When the reaction RuEt(CO)2* + H2 → RuH(CO)2* + C2H6 on methylated amorphous SiO2 (a model of SiOCH), with 2.8 Si-CH3 and 1.4 OH per nm², carrying the product of O-H* + RuCpEt(CO)2 → O-RuEt(CO)2* + CpH (1.45 nm² cell) is calculated with r²SCAN+rVV10 (remark: one patch of a glass that a learned potential made; the slab may have a lower form), the length of the new Ru-H bond in the product is 1.54 Å.